Calculated properties

## cubic indium(III) oxide, Mg dopant on an In site (Mg_{In}), q = +1, S = 1, 6-coordinate In site, mean In–O distance 2.19 Å, near-C1 symmetry
DD-PBE0 on HSE06 geometries results
remark: a lower, rearranged state exists
total spin-up minus spin-down population of the In atoms: -0.05 electrons
total spin-up minus spin-down population of the Mg atoms: -0.01 electrons
total spin-up minus spin-down population of the O atoms: 2.06 electrons

## InP (indium phosphide), In vacancy (V_{In}), charge -1, spin 1, about C2v symmetry
r2SCAN on HSE06 geometries results
remark: a lower, rearranged state exists; the ground state is unsure
total spin-up minus spin-down population of the In atoms: 0.07 electrons
total spin-up minus spin-down population of the P atoms: 1.93 electrons